PBEsol predicts that Ba6ZnHg2In3 in Immm, orthorhombic has a mean nearest-neighbour (NN) distance of mercury for a coordination number of 8 of 3.578 Å.